Simulation summary

| crystal | space group | method | result |
|---|---|---|---|
| magnesium cobalt iron oxide MgCoFe₄O₈ | No. 160 | HSE06 hybrid DFT | sizes of the largest moments within atomic spheres (Fe) 3.99 μB; sizes of the largest moments within atomic spheres (Co) 2.44 μB; sizes of the largest moments within atomic spheres (O) 0.29 μB |
| bunsenite (NiO) | - | r²SCAN+U | electrons per atom (filled shells, Ni 3d) 8.2; band centre from the valence band top (filled shells, Ni 3d) -2.61 eV; electrons per atom (filled shells, O 2p) 5.2; band centre from the valence band top (filled shells, O 2p) -3.19 eV |